Computed values

T-phase (P42/nmc) ZrO2 (100) film with 8 layers of metal ions and vacuum on both sides, indexed on a 3.6 × 3.6 × 5.2 Å cell, at -1.5% biaxial strain, bare by one-shot HSE06 on r2SCAN+rVV10 orbitals and geometries (remark: not checked against measurements; the film left that phase as it relaxed, and what it became depends on the search) -> (E_slab − N·E_bulk)/(2A), with E_bulk at the same strain as the slab 1.180 J/m², total energy minus that of the strain-free bulk P21/c structure 442.5 meV per cation
T-phase (P42/nmc) HfO2 (001) film with 4 layers of metal ions and vacuum on both sides, indexed on a 3.6 × 3.6 × 5.2 Å cell, in-plane lattice relaxed, with areas as cut, bare by one-shot HSE06 on r2SCAN+rVV10 orbitals and geometries (remark: not checked against measurements; the film left that phase as it relaxed, and what it became depends on the search) -> surface excess energy per unit area relative to the parent crystal, averaged over both sides 0.768 J/m², ΔE_tot w.r.t. the bulk P21/c phase 460.3 meV per cation